Simulation summary

Within PET-OMat-S (machine-learned potential), NiAgAl2 [Fm-3m, no. 225] is found to have an E_form of -0.3 eV/atom.